A C atom (bonded to 4 F) of intact adsorbed CF4 on pristine (-111) facet of m-ZrO2 (coverage 0.75 per nm²) was studied in HSE06 ΔSCF on r2SCAN+rVV10 geometries (remark: its lab check passed, but had no case like this; less sure, as electrons probably drifted into a level that the hole pulls down), where its C 1s core-level binding energy (CLBE, from the surface's pre-adsorption vacuum level, aligned to one measured peak) equals 301.57 eV.
A Zn atom (with a share of the trapped electrons; neighbours O at 1.95 and 2.04 Å; H at 1.68 Å; nearest metal In at 2.57 Å; 1.68 Å from the defect) at an O vacancy holding one H (charge -1; as H on metal; the missing O was bonded to 2 In and 2 Zn; nearest metals Zn at 1.7 Å, Zn at 1.9 Å, In at 2.4 Å, Zn at 2.5 Å and Ga at 3.2 Å) in In-Ga-Zn oxide (amorphous, 3:1:1 metal atomic ratio) was studied in r2SCAN ΔSCF (remark: not checked against measurements; a learned potential made the glass; it may ionize in a larger cell; metals trap two of the electrons, and in HSE06 such forms are almost never as stable as charge +1; includes a lasting rearrangement of the glass; without the cell's charged background, about 0.2 eV higher per unit of positive charge), where its Zn 2p XPS binding energy shift vs. the mean over Zn atoms in the defect-free film equals 0.18 eV.